Ca$_2$CdZnTe$_4$ [No. 82] was studied in hybrid DFT (HSE06), where its calculated smallest direct gap equals 2.811 eV. Al$_3$P$_2$As [No. 21] was studied in r²SCAN0, where its calculated smallest direct gap equals 3.014 eV. Within GW (G₀W₀@PBE), Mg$_2$SSe [No. 166] (ε$_{biax}$ = -1% in the (0001) plane) is found to have a calculated smallest direct gap of 4.093 eV. Within HSE03, RbLi₂ScAs₂ [P-3m1] is found to have a calculated smallest direct gap of 1.438 eV. Within hybrid DFT (HSE06), In$_3$GaAlP$_5$ [No. 44] is found to have a calculated smallest direct gap of 1.935 eV. Within DD-RSH-CAM, ScCu$_2$AlO$_4$ [No. 164] is found to have a calculated smallest direct gap of 4.823 eV. Sc4Se3O4 [Amm2] was studied in DFT (r2SCAN) (remark: doubtful: the k-mesh, or the interpolation on it, may be too coarse), where its calculated smallest direct gap equals 0.697 eV. SnGe$_4$SiN$_8$ [No. 160] was studied in HISS, where its calculated smallest direct gap equals 3.445 eV. Within r²SCANh, Al$_3$As$_2$Sb [No. 156] is found to have a calculated smallest direct gap of 1.649 eV. Cs$_2$Na$_2$ZrS$_3$Se [No. 1] (constrained to the Cs$_2$Ag$_2$ZrS$_3$Se lattice) was studied in DD-r²SCANH, where its calculated smallest direct gap equals 4.803 eV. Within hybrid DFT (HSE06), Ca4As2BrI [R-3m] is found to have a calculated smallest direct gap of 2.432 eV. Li$_6$PO$_5$Br [No. 216] was studied in WC, where its calculated smallest direct gap equals 5.297 eV.